DFT results

gas-phase negative ion formation via e⁻ + NbOF<sub>3</sub> → NbOF<sub>2</sub> + F⁻ by CCSD(T)//ωB97X-D3(BJ) (remark: not checked against measurements; some of this molecule's thresholds have a large triples correction) → thermochemical reaction threshold ΔE(0 K) 2.87 eV
gas-phase dissociative ionization e⁻ + ZrCpF2 → ZrCpF⁺ + F + 2 e⁻ by r²SCAN-D4//ωB97X-D3(BJ) (remark: not checked against measurements) → thermochemical reaction threshold ΔE(0 K) 12.85 eV
the gas-phase dissociative ionization e⁻ + (SiH2O)3 → H5O3Si3 (SMILES O1[SiH]O[SiH2]O[SiH2]1) + H⁺ + 2 e⁻, parent molecule: cyclotrisiloxane by B2GP-PLYP-D3(BJ)//ωB97X-D3(BJ) (remark: not checked against measurements) → thermochemical reaction threshold ΔE(0 K) 17.52 eV
the gas-phase ion-pair formation e⁻ + Cu(NHMe) → Cu⁻ + NHMe⁺ (rearranged) + e⁻ by B2GP-PLYP-D3(BJ)//ωB97X-D3(BJ) (remark: not checked against measurements) → thermochemical reaction threshold ΔE(0 K) 7.07 eV
neutral loss of CO on electron ionization of gaseous Rh(CO)<sub>4</sub> (products: Rh(CO)<sub>3</sub>⁺ + CO + 2 e⁻) by PBE0-D3(BJ)//ωB97X-D3(BJ) (remark: not checked against measurements) → thermochemical reaction threshold ΔE(0 K) 8.56 eV
gas-phase EI fragmentation pathway Mo(CF<sub>3</sub>)F<sub>5</sub> + e⁻ → Mo(CF<sub>3</sub>)F<sub>4</sub> + F⁺ + 2e⁻ by ωB97M-V//ωB97X-D3(BJ) (remark: not checked against measurements) → thermochemical reaction threshold ΔE(0 K) 20.76 eV
the gas-phase dissociative electron attachment e⁻ + WSCl3 → WSCl2⁻ + Cl by r²SCAN-D4//ωB97X-D3(BJ) (remark: not checked against measurements; a ground state's spin is unsure) → thermochemical reaction threshold ΔE(0 K) 2.05 eV
F-atom loss on electron ionization of gaseous IrF<sub>3</sub> (products: IrF<sub>2</sub>⁺ + F + 2 e⁻) by PBE0-D3(BJ)//ωB97X-D3(BJ) (remark: not checked against measurements) → thermochemical reaction threshold ΔE(0 K) 13.53 eV
gas-phase negative ion formation via e⁻ + MoOCl → MoO + Cl⁻ by CCSD(T)//ωB97X-D3(BJ) (remark: not checked against measurements; some of this molecule's thresholds have a large triples correction) → thermochemical reaction threshold ΔE(0 K) 1.23 eV
gas-phase dissociative ionization e⁻ + BCl2(NEtMe) → BCl(NEtMe)⁺ + Cl + 2 e⁻ by ωB97M-V//ωB97X-D3(BJ) (remark: not checked against measurements) → thermochemical reaction threshold ΔE(0 K) 11.37 eV
Rh⁺ + I + 2e⁻ channel of gas-phase RhI electron ionization by ωB97M-V//ωB97X-D3(BJ) (remark: not checked against measurements; includes a large, rough spin-orbit shift; an atom's spin-orbit lowering may be too small) → thermochemical reaction threshold ΔE(0 K) 9.85 eV
gas-phase EI fragmentation pathway TaO<sub>2</sub>I + e⁻ → TaO<sub>2</sub> + I⁺ + 2e⁻ by r²SCAN-D4//ωB97X-D3(BJ) (remark: not checked against measurements; includes a large, rough spin-orbit shift) → thermochemical reaction threshold ΔE(0 K) 13.58 eV
H-atom loss on electron ionization of gaseous C<sub>2</sub>H<sub>5</sub>Br (products: CH<sub>3</sub>CHBr⁺ + H + 2 e⁻), parent molecule: bromoethane by r²SCAN-D4//ωB97X-D3(BJ) → thermochemical reaction threshold ΔE(0 K) 11.76 eV
gas-phase dissociative electron attachment e⁻ + Al(iBu)2 → Al(iBu) + iBu⁻ by ωB97M-V//ωB97X-D3(BJ) (remark: not checked against measurements) → thermochemical reaction threshold ΔE(0 K) 1.62 eV
gas-phase dissociative electron attachment e⁻ + nHexNH2 → CH3CH2CH2CH2CH2CH2NH + H⁻, parent molecule: hexylamine by CCSD(T)//ωB97X-D3(BJ) (remark: not checked against measurements) → thermochemical reaction threshold ΔE(0 K) 3.51 eV
the gas-phase dissociative electron attachment e⁻ + ZrFCl2 → ZrCl2⁻ + F by CCSD(T)//ωB97X-D3(BJ) (remark: not checked against measurements) → thermochemical reaction threshold ΔE(0 K) 5.29 eV
the gas-phase dissociative electron attachment e⁻ + PtBr(CO)2 → Pt(CO)2 + Br⁻ by PBE0-D3(BJ)//ωB97X-D3(BJ) (remark: not checked against measurements) → thermochemical reaction threshold ΔE(0 K) -1.53 eV
gas-phase dissociative electron attachment e⁻ + BH2(OEt) → BH(OEt) + H⁻ by PBE0-D3(BJ)//ωB97X-D3(BJ) (remark: not checked against measurements) → thermochemical reaction threshold ΔE(0 K) 3.66 eV
F-atom loss on electron ionization of gaseous CF<sub>3</sub> (products: CF<sub>2</sub>⁺ + F + 2 e⁻) by ωB97M-V//ωB97X-D3(BJ) (remark: not checked against measurements) → thermochemical reaction threshold ΔE(0 K) 14.93 eV
gas-phase negative ion formation via e⁻ + LaBr<sub>3</sub> → LaBr<sub>2</sub> + Br⁻ by B2GP-PLYP-D3(BJ)//ωB97X-D3(BJ) (remark: not checked against measurements) → thermochemical reaction threshold ΔE(0 K) 1.39 eV
gas-phase dissociative ionization e⁻ + CuCl(CNMe) → CuCl + CNMe⁺ + 2 e⁻, CNMe: methyl isocyanide by r²SCAN-D4//ωB97X-D3(BJ) (remark: not checked against measurements) → thermochemical reaction threshold ΔE(0 K) 13.74 eV
gas-phase ion-pair dissociation e⁻ + NbOBr → NbBr⁺ + O⁻ + e⁻ by B2GP-PLYP-D3(BJ)//ωB97X-D3(BJ) (remark: not checked against measurements) → thermochemical reaction threshold ΔE(0 K) 13.38 eV
gas-phase dissociative electron attachment e⁻ + AlCl(NEt2) → Al(NEt2) + Cl⁻ by ωB97M-V//ωB97X-D3(BJ) (remark: not checked against measurements) → thermochemical reaction threshold ΔE(0 K) -0.38 eV
gas-phase ion-pair formation e⁻ + SiMe3(NiPr2) → SiMe3⁻ + NiPr2⁺ (rearranged) + e⁻ by B2GP-PLYP-D3(BJ)//ωB97X-D3(BJ) (remark: not checked against measurements) → thermochemical reaction threshold ΔE(0 K) 8.20 eV